Q: What does HISS give for In on Hf's site near the interface of amorphous HfO2 on amorphous In2O3 (5.4 Å into the amorphous HfO2 from interface 1, at a site bonded to 7 O) (remark: one site in one model; includes a wider rearrangement of the stack; involves a charge at which the stack's own anions bond to each other; the same calculation in HSE06 missed its lab check)?
A: The trap energy ET − EV for the +1/-1 transition, with respect to the a-In2O3 valence band is 1.57 eV.